DFT results

TiV in P2$_1$/m / r²SCAN / bare plasma frequency ω$_{pl}$: 2.40 eV / RMS Fermi velocity: 1.78 ×10⁵ m/s / ρλ: 17.1 ×10⁻¹⁶ Ω m² / smallest principal plasma frequency: 1.92 eV / maximum plasma energy ħω_p: 2.85 eV / ρ$_{0λ}$ along the best axis: 12.4 ×10⁻¹⁶ Ω m²
Au$_6$ZnAl in P-6m2 / r²SCAN / bare plasma frequency ω$_{pl}$: 7.36 eV / RMS Fermi velocity: 11.3 ×10⁵ m/s / ρλ: 10.7 ×10⁻¹⁶ Ω m² / smallest principal plasma frequency: 6.69 eV / maximum plasma energy ħω_p: 8.55 eV / ρ$_{0λ}$ along the best axis: 8.32 ×10⁻¹⁶ Ω m²
ordered Ta$_{0.25}$Nb$_{0.75}$Mo in Pmmm / r²SCAN / bare plasma frequency ω$_{pl}$: 7.76 eV / RMS Fermi velocity: 8.33 ×10⁵ m/s / ρλ: 7.14 ×10⁻¹⁶ Ω m² / smallest principal plasma frequency: 7.12 eV / maximum plasma energy ħω_p: 8.24 eV / ρ$_{0λ}$ along the best axis: 6.30 ×10⁻¹⁶ Ω m²
Zr3Se in I-4 / r²SCAN / bare plasma frequency ω$_{pl}$: 1.50 eV / RMS Fermi velocity: 1.59 ×10⁵ m/s / ρλ: 38.4 ×10⁻¹⁶ Ω m² / smallest principal plasma frequency: 1.34 eV / maximum plasma energy ħω_p: 1.57 eV / ρ$_{0λ}$ along the best axis: 36.0 ×10⁻¹⁶ Ω m²
Sr$_2$CaMg$_6$ in P6/mmm / r²SCAN / bare plasma frequency ω$_{pl}$: 3.89 eV / RMS Fermi velocity: 4.71 ×10⁵ m/s / ρλ: 18.8 ×10⁻¹⁶ Ω m² / smallest principal plasma frequency: 3.61 eV / maximum plasma energy ħω_p: 4.40 eV / ρ$_{0λ}$ along the best axis: 15.4 ×10⁻¹⁶ Ω m²
Sr$_2$Ag$_5$Ga$_2$ in P4/mmm / r²SCAN / bare plasma frequency ω$_{pl}$: 4.70 eV / RMS Fermi velocity: 6.80 ×10⁵ m/s / ρλ: 16.7 ×10⁻¹⁶ Ω m² / smallest principal plasma frequency: 4.58 eV / maximum plasma energy ħω_p: 4.76 eV / ρ$_{0λ}$ along the best axis: 16.7 ×10⁻¹⁶ Ω m²
NbRu$_2$Au in P4/mmm / r²SCAN / bare plasma frequency ω$_{pl}$: 5.47 eV / RMS Fermi velocity: 5.77 ×10⁵ m/s / ρλ: 10.2 ×10⁻¹⁶ Ω m² / smallest principal plasma frequency: 4.84 eV / maximum plasma energy ħω_p: 5.76 eV / ρ$_{0λ}$ along the best axis: 9.11 ×10⁻¹⁶ Ω m²
Pd$_6$Au$_5$In in Immm / r²SCAN / bare plasma frequency ω$_{pl}$: 5.75 eV / RMS Fermi velocity: 8.65 ×10⁵ m/s / ρλ: 13.4 ×10⁻¹⁶ Ω m² / smallest principal plasma frequency: 5.40 eV / maximum plasma energy ħω_p: 6.03 eV / ρ$_{0λ}$ along the best axis: 12.4 ×10⁻¹⁶ Ω m²
Ti$_6$NbRu$_5$ in Immm / r²SCAN / bare plasma frequency ω$_{pl}$: 4.72 eV / RMS Fermi velocity: 4.38 ×10⁵ m/s / ρλ: 10.4 ×10⁻¹⁶ Ω m² / smallest principal plasma frequency: 4.06 eV / maximum plasma energy ħω_p: 5.19 eV / ρ$_{0λ}$ along the best axis: 9.10 ×10⁻¹⁶ Ω m²
Y3Ag4Zn2 in C2/m / r²SCAN / bare plasma frequency ω$_{pl}$: 3.95 eV / RMS Fermi velocity: 4.43 ×10⁵ m/s / ρλ: 15.6 ×10⁻¹⁶ Ω m² / smallest principal plasma frequency: 3.30 eV / maximum plasma energy ħω_p: 4.54 eV / ρ$_{0λ}$ along the best axis: 12.4 ×10⁻¹⁶ Ω m²
AgAl in P4/nmm / r²SCAN / bare plasma frequency ω$_{pl}$: 7.15 eV / RMS Fermi velocity: 11.6 ×10⁵ m/s / ρλ: 11.7 ×10⁻¹⁶ Ω m² / smallest principal plasma frequency: 6.30 eV / maximum plasma energy ħω_p: 7.54 eV / ρ$_{0λ}$ along the best axis: 10.8 ×10⁻¹⁶ Ω m²
Cu$_3$Au$_3$Ga in P6$_3$/m / r²SCAN / bare plasma frequency ω$_{pl}$: 6.36 eV / RMS Fermi velocity: 9.36 ×10⁵ m/s / ρλ: 11.9 ×10⁻¹⁶ Ω m² / smallest principal plasma frequency: 5.55 eV / maximum plasma energy ħω_p: 7.73 eV / ρ$_{0λ}$ along the best axis: 8.22 ×10⁻¹⁶ Ω m²
YbGa in Pm-3m / r²SCAN / bare plasma frequency ω$_{pl}$: 4.68 eV / RMS Fermi velocity: 4.86 ×10⁵ m/s / ρλ: 11.4 ×10⁻¹⁶ Ω m²
Y$_4$Pd$_{12}$Si in Im-3m / r²SCAN / bare plasma frequency ω$_{pl}$: 2.39 eV / RMS Fermi velocity: 4.62 ×10⁵ m/s / ρλ: 43.6 ×10⁻¹⁶ Ω m²
ZrIrIn in P-62m / r²SCAN / bare plasma frequency ω$_{pl}$: 1.87 eV / RMS Fermi velocity: 2.97 ×10⁵ m/s / ρλ: 45.5 ×10⁻¹⁶ Ω m² / smallest principal plasma frequency: 1.78 eV / maximum plasma energy ħω_p: 2.02 eV / ρ$_{0λ}$ along the best axis: 40.0 ×10⁻¹⁶ Ω m²
Ba$_2$AuBi$_2$ in C2/m / r²SCAN+rVV10 / bare plasma frequency ω$_{pl}$: 1.30 eV / RMS Fermi velocity: 5.64 ×10⁵ m/s / ρλ: 168 ×10⁻¹⁶ Ω m² / smallest principal plasma frequency: 0.55 eV / maximum plasma energy ħω_p: 1.80 eV / ρ$_{0λ}$ along the best axis: 91.1 ×10⁻¹⁶ Ω m²